DFT results

Q: What does r²SCAN+rVV10 give for K3La2PaSe6 (C2/m, monoclinic)?
A: The mean atoms-in-molecules (AIM) basin volume for K is 21.5 Å³, the mean atoms-in-molecules (AIM) basin volume for La is 22.7 Å³, the mean atoms-in-molecules (AIM) basin volume for Pa is 22.8 Å³ and the mean atoms-in-molecules (AIM) basin volume for Se is 39.9 Å³.

Task: estimate the r2SCAN result for LaPt2Si (Cmcm).
Answer: mean atoms-in-molecules (AIM) basin volume for La 20.6 Å³, mean atoms-in-molecules (AIM) basin volume for Pt 24.1 Å³ and mean atoms-in-molecules (AIM) basin volume for Si 11.3 Å³

Task: estimate the r²SCAN+rVV10 result for Tl2OsCl4F2 (C2/m, monoclinic).
Answer: mean atoms-in-molecules (AIM) basin volume for Tl 28.6 Å³, mean atoms-in-molecules (AIM) basin volume for Os 12.9 Å³, mean atoms-in-molecules (AIM) basin volume for Cl 25.8 Å³ and mean atoms-in-molecules (AIM) basin volume for F 14.7 Å³

Task: estimate the r2SCAN result for Cu5Zn (C2/m, monoclinic).
Answer: mean atoms-in-molecules (AIM) basin volume for Cu 11.8 Å³ and mean atoms-in-molecules (AIM) basin volume for Zn 11.6 Å³